DFT results

| crystal | system | theory | remark | result |
|---|---|---|---|---|
| O vacancy with added H near the amorphous La2O3/amorphous SiO2 interface | z = 1.8 Å into amorphous La2O3, with z = 0 at interface 1 | HSE06 hybrid DFT | one site in one model | net spin moment (charge state -1) 0.00 μB; length of the H atom's shortest bond, to La (charge state -1) 2.448 Å; intrinsic atomic orbital (IAO) charge of the H atom (charge state -1) -0.34 e; largest Hirshfeld spin of one atom, on La (charge state -1) 0.14 μB |
| C at an interstitial site near the interface between (1-100)-oriented 4H-SiC and its SiO2 overlayer | in a-SiO2, 5.1 Å from interface 2, bonded to 1 O + 1 Si for q = +2 and 1 O + 2 Si for q = -2 | HSE06 hybrid DFT | one site in one model; its depth differs with its charge | net spin moment (charge state -2) 0.00 μB; length of the C atom's shortest bond, to O (charge state -2) 1.448 Å; intrinsic atomic orbital (IAO) charge of the C atom (charge state -2) -0.82 e |
| Ga on Al's site near the interface of Al2O3 on cation-terminated In0.5Ga0.5As(001) | 1.6 Å into the amorphous Al2O3 from interface 2, the lower cation-terminated (001) face of In0.5Ga0.5As against Al2O3, at a site bonded to 4 O | HSE06 hybrid DFT | one site in one model | net spin moment (charge state 0) 0.00 μB; length of the Ga atom's shortest bond, to O (charge state 0) 1.836 Å; intrinsic atomic orbital (IAO) charge of the Ga atom (charge state 0) 1.14 e |
| interstitial H near the interface of Si3N4 on the polar faces of Al0.25Ga0.75N | 2.0 Å into the Al0.25Ga0.75N from interface 2, the N face, (000-1), of Al0.25Ga0.75N against Si3N4, bonded to 1 N at charge +1, bonded to 3 Al at charge -1 | HSE06 hybrid DFT | one site in one model | net spin moment (charge state -1) 0.00 μB; length of the H atom's shortest bond, to Al (charge state -1) 1.662 Å; intrinsic atomic orbital (IAO) charge of the H atom (charge state -1) -0.29 e |
| V_O near the a-SiO2/1L-MoS2 interface | interface 2, depth 3.5 Å into a-SiO2, 2 silicon neighbors | HSE06+D3(BJ) | one site in one model | net spin moment (charge state 0) 0.00 μB; shortest distance across the vacancy, Si-Si (charge state 0) 2.50 Å |
| S on Se's site in free-standing monolayer GeSe (puckered) | - | HSE06 hybrid DFT | such sites, shapes and spins missed their lab check | net spin moment (charge 0) 0.0 μB; distance from the S atom to its nearest neighbour, Ge (charge 0) 2.39 Å; Bader charge of the S atom (charge 0) -0.92 e; net spin moment (charge -2) 0.0 μB; distance from the S atom to its nearest neighbour, Ge (charge -2) 2.25 Å; Bader charge of the S atom (charge -2) -0.81 e |
| complex of added F and an N dangling bond (two Si nearest neighbors) in the vicinity of the Si3N4/Si(001) interface | z = 0.4 Å into amorphous Si3N4, with z = 0 at interface 1 | HSE06 hybrid DFT | one site in one model; its depth differs with its charge | net spin moment (charge state 0) 0.00 μB; length of the F atom's shortest bond, to N (charge state 0) 1.425 Å; intrinsic atomic orbital (IAO) charge of the F atom (charge state 0) -0.24 e |
| V_O–NH complex near the a-Al2O3/β-Ga2O3(-201) interface | z = 1.1 Å into amorphous Al2O3, with z = 0 at interface 1 | HSE06 hybrid DFT | one site in one model; the passivant doesn't stay bonded at the defect; its depth differs with its charge | net spin moment (charge state +2) 0.00 μB |
| H interstitial defect in the vicinity of the orthorhombic HfO2(100)/a-Al2O3 interface | 1.5 Å into the orthorhombic HfO2 from interface 1, bonded to 1 Hf + 1 O at charge +1, bonded to 2 Hf at charge -1 | HSE06 hybrid DFT | one site in one model; the H stays a proton, with its electrons on the stack's own atoms | net spin moment (charge state 0) 1 μB; length of the H atom's shortest bond, to O (charge state 0) 1.002 Å; intrinsic atomic orbital (IAO) charge of the H atom (charge state 0) 0.32 e; largest Hirshfeld spin of one atom, on Hf (charge state 0) 0.22 μB |
| O vacancy with 2 added F atoms near the amorphous HfO2/amorphous SiO2 interface | z = 2.0 Å into amorphous HfO2, with z = 0 at interface 1 | HSE06 hybrid DFT | one site in one model | net spin moment (charge state +2) 0.00 μB |
| near-interface H_i at the Al0.25Ga0.75N(0001)/Al2O3 interface | amorphous Al2O3 side of interface 2, 4.6 Å in, Al0.25Ga0.75N N face (000-1), bonds to 1 O when q = +1, to 1 Al when q = -1 | HSE06 hybrid DFT | one site in one model; its depth differs with its charge | net spin moment (charge state +1) 0.00 μB; length of the H atom's shortest bond, to O (charge state +1) 0.984 Å; intrinsic atomic orbital (IAO) charge of the H atom (charge state +1) 0.40 e |
| near-interface O_i at the GaN(0001)/Al2O3 interface | 0.0 Å into the GaN from interface 2, the N face, (000-1), of GaN against Al2O3, bonded to 3 Ga at charge +2, bonded to 3 Al at charge -2 | HSE06 hybrid DFT | one site in one model; the defect moves or rebonds away from this site; its depth differs with its charge | net spin moment (charge state +1) 1 μB; length of the O atom's shortest bond, to Ga (charge state +1) 1.936 Å; intrinsic atomic orbital (IAO) charge of the O atom (charge state +1) -0.73 e; largest Hirshfeld spin of one atom, on N (charge state +1) 0.40 μB |